CuHFCl (space group R3m, No. 160), two-dimensional crystal, N = 3 layers | r2SCAN+D3(BJ)-ATM (remark: doubtful) | work function 9.58 eV
Y₂AlSi₂ (100) surface (space group Immm, No. 71), 4.1 Å thick | r2SCAN | work function 3.50 eV
fluorite-type NiSi₂ (111) surface, 6.2 Å thick | PBEsol | work function 4.54 eV [measured: NiSi2 (Fm-3m): work function = 5.03 eV]
NbP (110) surface (space group I4₁md, No. 109), 5.9 Å thick | PBEsol | work function 3.87 eV
ordered Ta₀.₅Nb₀.₅C (112̄0) surface (space group P6̄m2, No. 187), 9.1 Å thick | PBEsol | work function 3.98 eV
NbAs₂ (100) surface (space group C2/m, No. 12), 4.1 Å thick | PBEsol | work function 5.09 eV
TiWNi₄ (100) surface (space group C2/m, No. 12), 7.8 Å thick | PBE | work function 4.83 eV
Nb2W3 (space group Fmmm), (010) surface, 9.1 Å film | r2SCAN | work function 4.66 eV
orthorhombic Cu2GeSe3 (space group Imm2), (010) surface, 11.9 Å film | r2SCAN+rVV10 | work function 4.91 eV
BaSi₂ (112̄0) surface (space group P6/mmm, No. 191), 8.2 Å thick | PBEsol | work function 3.19 eV
Lu₂Al₂GeSi (100) surface (space group Imm2, No. 44), 5.9 Å thick | PBE (remark: doubtful: the cell's symmetry or starting geometry may have kept it from a lower structure) | work function 3.85 eV
AuGa, (001) slab, ≈13 Å thick, Ga → Al substitution at the outermost Ga sites | PBEsol | work function 4.36 eV